Calculated properties

At the r2SCAN+U level, MgNiMnO(PO4)2 (Pnma) shows a magnitude of C<sub>Q</sub>(Ni) of 12.2 MHz, a maximum nickel nuclear quadrupole resonance (NQR) frequency of 6.45 MHz, an electric field gradient V<sub>zz</sub> at Mn of -5.05 ×10²¹ V/m², a Mn quadrupolar asymmetry parameter η<sub>Q</sub> of 0.82, a magnitude of C<sub>Q</sub>(Mn) of 40.3 MHz and a maximum manganese nuclear quadrupole resonance (NQR) frequency of 11.0 MHz. At the r²SCAN level, CaLaPd<sub>5</sub>As<sub>2</sub> (P4/mmm) shows a magnitude of C<sub>Q</sub>(La) of 24.6 MHz, a maximum lanthanum nuclear quadrupole resonance (NQR) frequency of 5.28 MHz, an electric field gradient V<sub>zz</sub> at As of 18.2 ×10²¹ V/m², an As quadrupolar asymmetry parameter η<sub>Q</sub> of 0.00, a magnitude of C<sub>Q</sub>(As) of 137 MHz and a maximum arsenic nuclear quadrupole resonance (NQR) frequency of 68.3 MHz. At the r²SCAN level, ScPdAg (Cmcm) shows a magnitude of C<sub>Q</sub>(Pd) of 68.1 MHz, a maximum palladium nuclear quadrupole resonance (NQR) frequency of 20.3 MHz, an electric field gradient V<sub>zz</sub> at Ag of -7.78 ×10²¹ V/m² and an Ag quadrupolar asymmetry parameter η<sub>Q</sub> of 0.05. According to r²SCAN, Ba3ZnON2 (P4/mmm) has a magnitude of C<sub>Q</sub>(O) of 1.43 MHz, a maximum oxygen nuclear quadrupole resonance (NQR) frequency of 0.430 MHz, an electric field gradient V<sub>zz</sub> at N of 2.75 ×10²¹ V/m², a N quadrupolar asymmetry parameter η<sub>Q</sub> of 0.00, a magnitude of C<sub>Q</sub>(N) of 1.36 MHz and a maximum nitrogen nuclear quadrupole resonance (NQR) frequency of 1.02 MHz. At the r2SCAN+rVV10 level, (NH<sub>4</sub>)<sub>2</sub>InF<sub>5</sub> (C2/c) shows a magnitude of C<sub>Q</sub>(In) of 145 MHz and a maximum indium nuclear quadrupole resonance (NQR) frequency of 24.1 MHz. At the r²SCAN level, Zr<sub>4</sub>GaSb (P4/mcc) shows a magnitude of C<sub>Q</sub>(Ga) of 29.7 MHz, a maximum gallium nuclear quadrupole resonance (NQR) frequency of 14.9 MHz, an electric field gradient V<sub>zz</sub> at Sb of 26.6 ×10²¹ V/m², a Sb quadrupolar asymmetry parameter η<sub>Q</sub> of 0.00, a magnitude of C<sub>Q</sub>(Sb) of 349 MHz and a maximum antimony nuclear quadrupole resonance (NQR) frequency of 105 MHz. According to r2SCAN+rVV10, CsBiBeTe<sub>3</sub> (P2<sub>1</sub>/m) has a magnitude of C<sub>Q</sub>(Bi) of 41.0 MHz, a maximum bismuth nuclear quadrupole resonance (NQR) frequency of 6.76 MHz, an electric field gradient V<sub>zz</sub> at Be of -0.158 ×10²¹ V/m², a Be quadrupolar asymmetry parameter η<sub>Q</sub> of 0.45, a magnitude of C<sub>Q</sub>(Be) of 0.202 MHz and a maximum beryllium nuclear quadrupole resonance (NQR) frequency of 0.104 MHz. According to r²SCAN, caesium lanthanum sulfate (P2<sub>1</sub>/c) has a magnitude of C<sub>Q</sub>(La) of 30.8 MHz and a maximum lanthanum nuclear quadrupole resonance (NQR) frequency of 6.30 MHz.